Calculated properties

N12 gives monoclinic Lu₂InSn₃O₆ [C2/m] a mean density of states in a window of roughly ±0.4 eV centred on EF of 0.131 states/eV per atom.
rev-vdW-DF2 predicts that monoclinic Sb₄Se₄TeS [P2/m] (-1.5% biaxial strain in the (001) plane) has a strain energy of 3.333 meV per atom and a mean biaxial stress (tension positive) of -1.260 GPa.
MACE-MPA-0 (machine-learned potential) gives tetragonal Au₂Cu₂SnIn [I4mm] a formation enthalpy of -0.10 eV per atom.
r²SCAN+D3(BJ)-ATM predicts that H2MgO2 [Cm] has a calculated band-gap energy of 5.37 eV.
hybrid DFT (HSE06) predicts that trigonal BaLaZn₃In [P3m1] has a mean density of states in a window of roughly ±0.2 eV centred on EF of 0.546 states/eV per atom.
DFT (PBEsol) gives monoclinic Ag₂Tl [Cm] (on the lattice of Ag2Al) a softest optical mode frequency at q = 0 (negative if unstable) of 66.49 cm^-1.
DFT (r2SCAN) predicts that cubic Ti₃W [Pm-3n] has a volume of 16.6 Å³ per atom.
sX-LDA gives rhombohedral ordered SnS₁.₇₅Se₀.₂₅ [R3m] a calculated band-gap energy of 1.43 eV.